formula & space group & theory & formation enthalpy [eV per atom] \\
\hline
NaCoNbS$_{3}$ & P2$_{1}$/m, no. 11 & DFT (r2SCAN) & -1.09 \\
IrCuGe4 & I4/mcm & DFT (r2SCAN) & -0.02 \\
Ta$_{6}$Nb$_{3}$Mo & P2$_{1}$/m, no. 11 & DFT (r2SCAN) & -0.04 \\
CsAgPuSeS$_{2}$ & P2$_{1}$/m, no. 11 & r2SCAN+rVV10 & -1.38 \\
S$_{2}$ICl & P-1, no. 2 & r2SCAN+rVV10 & -0.06 \\
RbPbAuS$_{2}$ & Cmme, no. 67 & r2SCAN+rVV10 & -0.68 \\
LaZnAl & Ima2 & DFT (r2SCAN) & -0.47 \\
La$_{3}$Si$_{2}$ & Immm, no. 71 & DFT (r2SCAN) & -0.66 \\
AgAl & P-6m2, no. 187 & DFT (r2SCAN) & -0.02 \\
Sc$_{3}$Ru$_{2}$Cu & P4/mmm, no. 123 & DFT (r2SCAN) & -0.53 \\
LiHg$_{2}$AlS$_{4}$ & I-4, no. 82 & DFT (r2SCAN) & -0.84 \\
Ba$_{7}$Mn$_{8}$V$_{2}$O$_{10}$F$_{23}$ & Cmmm, no. 65 & r2SCAN+U & -3.25 \\